DFT results

transition-state theory on PBEsol with r2SCAN+rVV10's prefactor predicts that a single Zn adatom on Cu(110) (remark: the same calculation in r2SCAN+rVV10 missed its lab check on barriers) has a Γ<sub>hop</sub> per path in the easiest direction at 25 °C of 8.8e+07 s⁻¹, a Γ<sub>hop</sub> per path in the easiest direction at 100 °C of 6.8e+08 s⁻¹, a Γ<sub>hop</sub> per path in the easiest direction at 250 °C of 6.9e+09 s⁻¹ and a Γ<sub>hop</sub> per path in the easiest direction at 400 °C of 2.5e+10 s⁻¹.
transition-state theory on PBEsol with r2SCAN+rVV10's prefactor predicts that a single Pb adatom on Si(111), with one H on each top Si atom (remark: the same calculation in r2SCAN+rVV10 missed its lab check on barriers; it has partly or wholly broken a bond of the surface) has a Γ<sub>hop</sub> per path in the easiest direction at 25 °C of 700 s⁻¹, a Γ<sub>hop</sub> per path in the easiest direction at 100 °C of 65000 s⁻¹, a Γ<sub>hop</sub> per path in the easiest direction at 250 °C of 1.1e+07 s⁻¹ and a Γ<sub>hop</sub> per path in the easiest direction at 400 °C of 2e+08 s⁻¹.
transition-state theory on PBEsol with r2SCAN+rVV10's prefactor gives a single B adatom on the Ta(100) surface (remark: the same calculation in r2SCAN+rVV10 missed its lab check on barriers) a Γ<sub>hop</sub> per path in the easiest direction at 25 °C of 1.2e-23 s⁻¹, a Γ<sub>hop</sub> per path in the easiest direction at 100 °C of 2.1e-16 s⁻¹, a Γ<sub>hop</sub> per path in the easiest direction at 250 °C of 3.8e-08 s⁻¹ and a Γ<sub>hop</sub> per path in the easiest direction at 400 °C of 0.0015 s⁻¹.
transition-state theory on PBEsol with r2SCAN+rVV10's prefactor gives the Cu monomer on Al(111) with a quarter of the first-layer atoms replaced by Ga (remark: not checked against measurements; the adatom is metastable, as it's lower once it enters or rearranges the surface; the added element's arrangement is assumed; only a scale, as the barrier is under 3 kT) a Γ<sub>hop</sub> per path in the easiest direction at 100 °C of 1.6e+11 s⁻¹, a Γ<sub>hop</sub> per path in the easiest direction at 250 °C of 3.7e+11 s⁻¹ and a Γ<sub>hop</sub> per path in the easiest direction at 400 °C of 5.8e+11 s⁻¹.
transition-state theory on RPBE with PBEsol's prefactor gives a single Pt adatom on Hf(0001) (remark: the same calculation in r2SCAN+rVV10 missed its lab check on barriers; the slab's magnetism may be an artefact) a Γ<sub>hop</sub> per path in the easiest direction at 25 °C of 990000 s⁻¹, a Γ<sub>hop</sub> per path in the easiest direction at 100 °C of 1.8e+07 s⁻¹, a Γ<sub>hop</sub> per path in the easiest direction at 250 °C of 5.2e+08 s⁻¹ and a Γ<sub>hop</sub> per path in the easiest direction at 400 °C of 3.3e+09 s⁻¹.
transition-state theory on rev-vdW-DF2 with r2SCAN+rVV10's prefactor gives a Hf adatom on bare NiAl(110) (remark: the same calculation in r2SCAN+rVV10 missed its lab check on barriers) a Γ<sub>hop</sub> per path in the easiest direction at 25 °C of 40 s⁻¹, a Γ<sub>hop</sub> per path in the easiest direction at 100 °C of 6600 s⁻¹, a Γ<sub>hop</sub> per path in the easiest direction at 250 °C of 2.2e+06 s⁻¹ and a Γ<sub>hop</sub> per path in the easiest direction at 400 °C of 5.5e+07 s⁻¹.
transition-state theory on HSE06//r2SCAN+rVV10 with r2SCAN+rVV10's prefactor predicts that a single adatom of Zr on a one-layer-thick MoTe<sub>2</sub> sheet (remark: the same calculation in r2SCAN+rVV10 missed its lab check on barriers) has a Γ<sub>hop</sub> per path in the easiest direction at 25 °C of 15000 s⁻¹, a Γ<sub>hop</sub> per path in the easiest direction at 100 °C of 810000 s⁻¹, a Γ<sub>hop</sub> per path in the easiest direction at 250 °C of 7.6e+07 s⁻¹ and a Γ<sub>hop</sub> per path in the easiest direction at 400 °C of 9.4e+08 s⁻¹.
transition-state theory on HSE06//r2SCAN+rVV10 with r2SCAN+rVV10's prefactor predicts that a single Ni atom adsorbed on monolayer 1T-PtSe<sub>2</sub> (remark: the same calculation in r2SCAN+rVV10 missed its lab check on barriers) has a Γ<sub>hop</sub> per path in the easiest direction at 25 °C of 6.9e+10 s⁻¹ and a Γ<sub>hop</sub> per path in the easiest direction at 100 °C of 1.6e+11 s⁻¹.
transition-state theory on PBEsol with r2SCAN+rVV10's prefactor gives isolated Ru_ad on Au(111) (biaxial tension, ε = 3%) (remark: not checked against measurements; the adatom is metastable, as it's lower once it enters or rearranges the surface; only a scale, as the barrier is under 3 kT) a Γ<sub>hop</sub> per path in the easiest direction at 250 °C of 1.8e+11 s⁻¹ and a Γ<sub>hop</sub> per path in the easiest direction at 400 °C of 3.4e+11 s⁻¹.
transition-state theory on PBEsol gives a single Zn adatom on the Ru(10-10) surface (remark: the same calculation in r2SCAN+rVV10 missed its lab check on barriers; the search for paths was incomplete) a Γ<sub>hop</sub> per path in the easiest direction at 25 °C of 6e+07 s⁻¹, a Γ<sub>hop</sub> per path in the easiest direction at 100 °C of 5.7e+08 s⁻¹, a Γ<sub>hop</sub> per path in the easiest direction at 250 °C of 7.3e+09 s⁻¹ and a Γ<sub>hop</sub> per path in the easiest direction at 400 °C of 3e+10 s⁻¹.
transition-state theory on RPBE with r2SCAN+rVV10's prefactor gives an isolated W adatom on 2 ML of pseudomorphic Nb on Mo(110) (remark: not checked against measurements; the added element's arrangement is assumed) a Γ<sub>hop</sub> per path in the easiest direction at 25 °C of 580000 s⁻¹, a Γ<sub>hop</sub> per path in the easiest direction at 100 °C of 1.1e+07 s⁻¹, a Γ<sub>hop</sub> per path in the easiest direction at 250 °C of 3.3e+08 s⁻¹ and a Γ<sub>hop</sub> per path in the easiest direction at 400 °C of 2.2e+09 s⁻¹.
transition-state theory on r2SCAN+rVV10 with PBEsol's prefactor gives a single Ti adatom on the Pd(111) surface (remark: this method missed its lab check on barriers; the slab's magnetism may be an artefact; only a scale, as the barrier is under 3 kT) a Γ<sub>hop</sub> per path in the easiest direction at 400 °C of 2.5e+11 s⁻¹.